{"compound": "a-HfO2 with an OH site density of 6.7 sites/nm²", "system": "full inhibitor layer of p-toluidine (bound by toluidine + OH* → C7H8N* + H2O), in-plane cell area 1.19 nm², areal density of 4.2 molecules/nm²", "method": "r2SCAN+rVV10", "remark": "one patch of a glass that a learned potential made; the full layer is unfavourable at 200 °C and 100 Pa", "diameter of the largest gap after removing the most weakly bound molecule [Å]": 2.7, "vdW surface coverage fraction": 0.98, "D_max of the openings in the layer [Å]": 0.4, "average adsorbate height above the surface (to the top atom of each molecule) [Å]": 5.1}
{"compound": "clean (111) surface of iridium", "system": "full inhibitor layer of butanethiol (bound by BuSH → C4H9S* + ½ H2), in-plane cell area 1.59 nm², areal density of 5.7 molecules/nm²", "method": "r2SCAN+rVV10", "diameter of the largest gap after removing the most weakly bound molecule [Å]": 2.3, "vdW surface coverage fraction": 0.99, "D_max of the openings in the layer [Å]": 0.5, "average adsorbate height above the surface (to the top atom of each molecule) [Å]": 7.6}
{"compound": "clean (10-10) surface of ruthenium", "system": "full inhibitor layer of (dimethylamino)trimethylsilane (bound by SiMe3(NMe2) → SiC5H14N* + ½ H2), in-plane cell area 0.92 nm², areal density of 2.2 molecules/nm²", "method": "r2SCAN+rVV10", "diameter of the largest gap after removing the most weakly bound molecule [Å]": 4.4, "vdW surface coverage fraction": 0.79, "D_max of the openings in the layer [Å]": 3.9, "average adsorbate height above the surface (to the top atom of each molecule) [Å]": 5.8}
{"compound": "bare tetragonal W2N(001) (β-Mo2N structure type)", "system": "full inhibitor layer of (dimethylamino)trimethylsilane (bound by SiMe3(NMe2) → SiC5H14N* + ½ H2), in-plane cell area 1.46 nm², areal density of 2.0 molecules/nm²", "method": "r2SCAN+rVV10", "remark": "the slab has a lower form", "diameter of the largest gap after removing the most weakly bound molecule [Å]": 4.8, "vdW surface coverage fraction": 0.82, "D_max of the openings in the layer [Å]": 3.2, "average adsorbate height above the surface (to the top atom of each molecule) [Å]": 5.2}
{"compound": "uncovered cubic TaN(100) in a distorted form", "system": "full inhibitor layer of trimethoxy(propyl)silane (bound by Si(nPr)(OMe)3 → SiC6H15O3* + ½ H2), in-plane cell area 1.54 nm², areal density of 1.3 molecules/nm²", "method": "r2SCAN+rVV10", "remark": "its electronic state is in doubt", "diameter of the largest gap after removing the most weakly bound molecule [Å]": 7.3, "vdW surface coverage fraction": 0.72, "D_max of the openings in the layer [Å]": 3.8, "average adsorbate height above the surface (to the top atom of each molecule) [Å]": 4.1}
{"compound": "OH-covered wurtzite CoO(0001) (5.7 bridging OH/nm²) as a model for the native oxide on Co", "system": "full inhibitor layer of trimethoxy(propyl)silane (bound by Si(nPr)(OMe)3 + H* → SiC5H13O2* + CH4O), in-plane cell area 1.40 nm², areal density of 2.8 molecules/nm²", "method": "r2SCAN+rVV10", "remark": "the layer with a gap isn't in its best packing", "diameter of the largest gap after removing the most weakly bound molecule [Å]": 3.7}